## gas-phase ligand exchange Rh(Me-amd)(CO)2 + GeH4 → RhH(CO)2 + GeH3N(C(CH3)(NCH3))(CH3), Me-amd: N,N'-dimethylacetamidinate
ωB97X-D3(BJ) results
length of the reacting Rh–N bond in the first reactant: 2.07 angstrom
MBO of the reacting Rh–N bond in reactant 1: 0.93
Hirshfeld stockholder charge of the first reactant's rhodium atom: 0.22 e
length of the reacting Ge–H bond in the second reactant: 1.53 angstrom
Ge–H Mayer bond order in the second reactant (reacting bond): 0.96
Hirshfeld charge on Ge in the second reactant: 0.24 e